Calculated properties

We ran Tersoff (force field) on SiC3 [Imm2, orthorhombic] (+3% uniaxial strain along [100], other dimensions held) (remark: doubtful: it relaxed to a cell whose proportions differ from the given one's by over 8%) and found that its energy relative to the unstrained cell is 72.88 meV/atom and its uniaxial stress, positive in tension is 58.30 GPa. When IrFe [R-3m, rhombohedral] (+3% biaxial strain in the (0001) plane) is calculated with r²SCAN (remark: doubtful: the average over energy may be far from the value at the Fermi level itself, and can even change the other way), the density of states within about 0.4 eV of the Fermi level is 0.775 states/eV per atom. When GeSnO4 [Cmmm, orthorhombic] is calculated with DFT-LDA, the volume is 10.5 Å³ per atom. We ran PBE+U on FeInF6 [P42nm, tetragonal] and found that its magnetic moment is 0.62 μB per atom.